Simulation summary

With PBEsol, we obtain for Mn_4 cluster on monolayer WS₂ (most favorable adsorption geometry found, cluster unreacted with the surface) (remark: the same calculation in r2SCAN+rVV10 missed its lab check; rests on an intact structure that is metastable against reacting with the surface) a ΔE of fission into supported clusters of size 2 and 2 of 1.72 eV.
With rev-vdW-DF2, we obtain for Ti4 cluster adsorbed on clean AlN(10-10) (most favorable adsorption geometry found, cluster unreacted with the surface) (remark: the same calculation in r2SCAN+rVV10 missed its lab check; a much lower form may have been missed; the flat form isn't level) a ΔE of fission into supported clusters of size 2 and 2 of 2.64 eV.